Simulation summary

monoclinic HfO₂ (space group No. 14), complex of hafnium-site barium and an oxygen vacancy, charge -1, spin 1/2, on the O site with 3 Hf at a mean 2.08 Å, about C1 symmetry, nucleus: Hf with 6 O at 2.07 to 2.19 Å, with the most spin by r2SCAN on HSE06 geometries => N↑ − N↓ in the atom's Voronoi cell 0.292 electrons
4H-SiC (space group No. 186), silicon-site vanadium, 4H polytype, charge 0, spin 1/2, on the quasi-cubic site of Si, about Cs symmetry, nucleus: Si with 4 C at 1.87 to 1.90 Å, 3.07 Å from the atom with the most spin, mean of 2 alike by r2SCAN on HSE06 geometries => N↑ − N↓ in the atom's Voronoi cell 0.008 electrons
Si-I, complex of substitutional tin and a chromium interstitial, charge +1, spin 5/2, about C2v symmetry, nucleus: Si with 4 Si at 2.35 to 2.42 Å and 1 Cr at 2.74 Å, 2.74 Å from the atom with the most spin by PBEsol on HSE06 geometries => N↑ − N↓ in the atom's Voronoi cell 0.072 electrons
zinc blende SiGe, silicon-site silver, an ordered alloy, charge +1, spin 1, about Cs symmetry, nucleus: Ge with 4 Si at 2.40 Å, 3.84 Å from the atom with the most spin, mean of 2 alike by PBEsol on HSE06 geometries => N↑ − N↓ in the atom's Voronoi cell 0.032 electrons
monoclinic ZrO₂ (space group No. 14), complex of zirconium-site gallium and zirconium-site scandium, charge -1, spin 1/2, about C1 symmetry, nucleus: O with 3 Zr at 2.05 to 2.20 Å, 2.73 Å from the atom with the most spin by r2SCAN on HSE06 geometries (remark: this charge is never the stable one) => N↑ − N↓ in the atom's Voronoi cell 0.058 electrons